Computed values

Crystal	Symmetry	Case	Functional	Remark	Magnetic moment [μB/atom]
trigonal Ba3 Hf1 Mn2 O9	P-3m1	shear strain of +1.5% between the [0001] and [11-20] directions	PBEsol	-	0.00
triclinic Hf1 Se2 Te6 Ti1 V2	P1	-	rVV10	-	0.23
K2MnBr4	I4/mmm	on the lattice of Rb2MnBr4	LDA	-	0.71
triclinic Cr1 F6 Pt1	P-1	FM state	SOGGA	-	0.25
tetragonal Cr1 In1 Pt2	P4/mmm	-	r2SCAN	-	0.00
trigonal Cr4 Se8 Zr1	P-3m1	in the Cr4TiSe8 lattice	r2SCAN	-	0.88
rhombohedral Al1 O3 Ti1	R-3	+1% equibiaxial strain in (0001)	PBEsol	-	0.20
rhombohedral Co3 Ni1	R-3m	-	r2SCAN+SOC	-	1.51
tetragonal Fe2 Ni1 Sn1	P4/mmm	-	r2SCAN	-	1.41
V3Ni	Pm-3n	on the lattice of V3Ir	LDA (VWN)	doubtful	0.00
tetragonal Fe3 Ta2 Zr1	P4/mmm	-	WC	-	0.33
FrCrS2	R-3m	spins parallel	r2SCAN	-	0.75
layered perovskite Sr2VO4	-	+0.75% equibiaxial strain in (001)	HSE06	-	0.14
tetragonal Fe1 Pt9 W2	P4/mmm	-	HSE06	-	0.16
monoclinic Cr7 Se8	C2/m	-	r2SCAN	-	1.69
monoclinic Co3 Cr2 Mn1	C2/m	in the MnPt2Co3 lattice	HSE06	-	2.79
tetragonal Mn1 Rb1 Te2	I-4m2	-	SCAN+rVV10	-	1.00
orthorhombic Ca1 Cu3 O4	Cmmm	ε_[010] = -1.5%, uniaxial	r2SCAN	doubtful	0.12
cubic Al1 Cr1 Hf1 Ru1	F-43m	+0.8% equibiaxial strain in (111)	r2SCANh	-	0.75
rhombohedral iron tribromide	R-3	at a pressure of 0.5 GPa	mBEEF	-	0.00
trigonal Fe1 Mn2 Ni9	P-3m1	-	HSE06	-	1.44
hexagonal Mn3Sn	P63/mmc	-	PBEsol	-	1.25
Tm2O2Se	P-3m1	on the lattice of Tm2O2S	SCAN+rVV10	-	0.80
trigonal Al3 Ni2 Ru4 Ti3	P-3m1	P-3m1 configuration, 33% heteroatomic pairs	LAK	-	0.09
monoclinic Hf2 Ir1 O8 Ti1	C2/m	-4.5% biaxial (001) strain at constant perpendicular cell length	HSE06	-	0.08
monoclinic Mn1 O4	P2/m	alternating spin-up and spin-down (010) planes	TM	-	0.00
tetragonal ferric antimonate	I41md	+2.4% equibiaxial strain in (001)	MVS	-	0.00
orthorhombic Co4 Ni1	Immm	+2% equibiaxial strain in (100)	MS-B86bl	-	1.56
Ti3Fe4	I4/mmm	on the lattice of Mn3Fe4	PBEsol	-	0.64
orthorhombic Ag2 Cu2 Eu1 Ge4 Na1	C222	-	PBEsol	-	0.67
VNi7	Fm-3m	-	r2SCAN	doubtful	0.30
rhombohedral Bi1 Ca1 Fe2 O6	R3	FM state	PBEsol	-	0.63